Task: estimate the r²SCAN result for KNaLaNbO5 (space group P4/nmm).
Answer: mean electron mass 0.97 m_e

Q: What does r²SCAN give for Zr2Co6C (space group Fm-3m)?
A: The mean Bader basin volume (Zr) is 11.9 Å³, the mean Bader basin volume (Co) is 12.1 Å³ and the mean Bader basin volume (C) is 8.0 Å³.

Task: estimate the r²SCAN result for ScRuPtAl (space group Pmmm).
Answer: electrons per atom (filled shells, Sc 3d) 1.8, band centre from the Fermi level (filled shells, Sc 3d) -3.03 eV, electrons per atom (filled shells, Ru 4d) 7.6, band centre from the Fermi level (filled shells, Ru 4d) -2.22 eV, electrons per atom (filled shells, Pt 5d) 9.0 and band centre from the Fermi level (filled shells, Pt 5d) -4.19 eV

Q: What does r²SCAN give for Cs2RuO2F4 (space group C2/m)?
A: The energy of formation is -2.2 eV/atom.